AgZnGaSe3 (Cm, no. 8)
functional: GW (G0W0 from r²SCAN)
calculated largest spacing between adjacent energy levels near the Fermi level: 1.118 eV
calculated energy gap between occupied and unoccupied states: 1.118 eV

Ta2W2O11 (R-3m, no. 166)
functional: DFT-PBEsol
electron effective mass: 0.66 m_0

IrPS3Se (C2/m, no. 12), isolated sheet, 1 layer thick
functional: rVV10
calculated E_g: 1.37 eV

Cs2MgSnTe4 (I-42m, no. 121)
functional: DFT-r2SCAN
volume: 40.3 Å³/atom

MnRhCoZn (F-43m, no. 216), (110) surface, 8.2 Å slab
functional: DFT-HSE06
DOS within ~0.2 eV of E_F: 0.303 states/eV per atom
spin polarisation of the electronic states near the Fermi level: -36.12 %
maximum local spin moment: 4.229 Bohr magnetons

SnGeSSe (P21/m), sheet, 1 layer
functional: r²SCAN+rVV10
CBM depth below vacuum: 3.77 eV

ZnSiO3 (Pnc2, no. 30), (010) surface, 3.6 Å slab
functional: r²SCAN+D3(BJ)-ATM
CBM depth below vacuum: 3.50 eV

SrMg2AuGa (I4mm, no. 107), (100) surface, 4.4 Å slab
functional: r²SCAN+SOC
surface energy γ: 0.85 J m⁻²